Computed values

We ran r2SCAN+rVV10 on a substrate-free Hf0.5Zr0.5O2 film 5 cation layers thick, cut parallel to the (-111) plane of the monoclinic P21/c crystal (Hf and Zr in alternate planes, with 1 × (O added as a peroxide) on each face per 44 Å² cell) (remark: not checked against measurements) and found that its specific surface energy (mean of both faces, relative to the crystal and free O2 at 0 K) is 1.49 J m-2, its relative energy ΔE taking the bulk m-phase (P21/c) and isolated O2 at 0 K as zero is 408.2 meV per cation, its chemisorption energy per O from O2 as a peroxo species on the bare film (negative when favoured) is 0.161 eV, its magnitude of the vacuum-level step across the film is 0.03 eV and its Δ(E_vac − E_VBM) relative to the bare film (bulk VBM, mean of the two faces) is 0.20 eV.